Simulation summary

Crystal & Case & Functional & Remark & Result \\
\hline
pristine TiN(100) & C atom (in C6H18HfN3; bonded to 3 H and N; one of 6 alike) of the adsorbed product of the step Hf(NMe2)4 → Hf(NMe2)3* + NMe2*, at a coverage of 0.86/nm² & PBEsol ΔSCF on r2SCAN+rVV10 geometries & not checked against measurements; the program warned about the relaxation's electronic state; the product may have lower forms; the hole is probably overscreened in this small cell & core-level C 1s binding-energy shift (relative to C bonded to 3 H and N in gaseous Hf(NMe2)4, a mean over 8 such atoms, after adding the adsorbate-free surface's work function) -1.49 eV \\
hydroxylated α-Al2O3(1-102), with 4.1 terminal OH and 4.1 bridging OH per nm² & C atom (bonded to H and 2 C) of intact adsorbed acetylacetone (enol), coverage 0.82 per nm² & PBEsol ΔSCF on r2SCAN+rVV10 geometries & not checked against measurements; at best metastable, as a reacted form is lower & core-level C 1s binding-energy shift (relative to C bonded to H and 2 C in gaseous Hacac) -0.40 eV \\
hydroxylated ($\bar{1}$11) surface of monoclinic HfO$_2$ with 2.3 terminal and 2.3 bridging OH groups per nm² & C atom (in C12H14Hf; bonded to 3 H and C; 2.4 Å above the adsorbate-free surface's top heavy atom) of the adsorbed product of the step O-H* + O-Hf(MeCp)2(OMe)* → (O)2Hf(MeCp)2* + MeOH (earlier: Hf(MeCp)2Me(OMe) binds at O-H and loses Me as CH4), at a coverage of 0.76/nm² & r2SCAN ΔSCF on r2SCAN+rVV10 geometries & not checked against measurements; the product may have lower forms & core-level C 1s binding-energy shift (relative to C bonded to 3 H and C in gaseous Hf(MeCp)2Me(OMe)) -0.33 eV \\
bare Si(111) reconstructed 2×2 with adatoms and rest atoms & C atom (in C3H9Si; bonded to 3 H and Si; one of 3 alike) of reacted SiMe3Cl (split into C3H9Si (on Si) and Cl (on Si)), at a coverage of 0.65/nm² & r2SCAN ΔSCF on r2SCAN+rVV10 geometries & not checked against measurements; the real surface's full reconstruction is left out; other products may be lower & core-level C 1s binding-energy shift (relative to C bonded to 3 H and Si in gaseous SiMe3Cl) -1.50 eV; initial-state part of the C 1s shift (relative to C bonded to 3 H and Si in gaseous SiMe3Cl) 0.22 eV; final-state (screening) part of the C 1s shift (relative to C bonded to 3 H and Si in gaseous SiMe3Cl) -1.72 eV \\
amorphous Ta$_2$O$_5$ with a surface OH density of 4.7 nm⁻² & C atom (in C6H15O3Ti; bonded to H, O and 2 C; one of 2 alike) of the adsorbed product of the step O-Ti(OiPr)3* + H2O → O-Ti(OH)(OiPr)2* + iPrOH (earlier: Ti(OiPr)4 binds at O-H and loses OiPr as iPrOH), at a coverage of 0.79/nm² & r2SCAN ΔSCF on r2SCAN+rVV10 geometries & not checked against measurements; one small patch, and a learned potential made the glass; the surface is metastable, as it has a lower form; the product may have lower forms & core-level C 1s binding-energy shift (relative to C bonded to H, O and 2 C in gaseous Ti(OiPr)4) -0.93 eV; initial-state part of the C 1s shift (relative to C bonded to H, O and 2 C in gaseous Ti(OiPr)4) 0.00 eV; final-state (screening) part of the C 1s shift (relative to C bonded to H, O and 2 C in gaseous Ti(OiPr)4) -0.93 eV \\
clean (0001) surface of cobalt & C atom (bonded to 3 H and C) of intact adsorbed EtI, at a coverage of 1.19/nm² & r2SCAN ΔSCF on r2SCAN+rVV10 geometries & not checked against measurements; at best metastable, as a reacted form is lower; the hole is probably overscreened in this small cell & core-level C 1s binding-energy shift (relative to C bonded to 3 H and C in gaseous EtI, after adding the adsorbate-free surface's work function) -1.03 eV; final-state (screening) part of the C 1s shift (relative to C bonded to 3 H and C in gaseous EtI, after adding the adsorbate-free surface's work function) -2.13 eV \\
Ge(100)-(2×1), with one H on each dimer atom & C atom (in C6H18N3Sn; bonded to 3 H and N; one of 6 alike) of the adsorbed product of the step Ge-H* + Sn(NMe2)4 → Ge-Sn(NMe2)3* + HNMe2, coverage 0.78 per nm² & PBEsol ΔSCF on r2SCAN+rVV10 geometries & not checked against measurements; the product may have lower forms & core-level C 1s binding-energy shift (relative to C bonded to 3 H and N in gaseous Sn(NMe2)4) -1.17 eV \\
pristine NiAl(110) & C atom (bonded to 3 H and N; one of 4 alike) of intact adsorbed SiMe2(NMe2)2, at a coverage of 1.08/nm² & RPBE ΔSCF on r2SCAN+rVV10 geometries & not checked against measurements; the hole is probably overscreened in this small cell & core-level C 1s binding-energy shift (relative to C bonded to 3 H and N in gaseous SiMe2(NMe2)2, after adding the adsorbate-free surface's work function) -0.25 eV \\